DFT results

α-cristobalite SiO2(101) with 4.9 single silanols per nm², loss peak (mostly the bend of OH bonded to Hf and Si) in the infrared difference spectrum (after less before, reacting groups only, field normal to the surface, 20 cm-1 line width) of the step O-HfBr3* + H → O-HfBr2* + HBr (earlier: HfBr4 binds at O-H and loses Br as HBr), 1.6 nm² cell
functional: r2SCAN+rVV10
remark: such values missed their lab check in r2SCAN+rVV10; the product may have lower forms
ω_harm: 1150 cm-1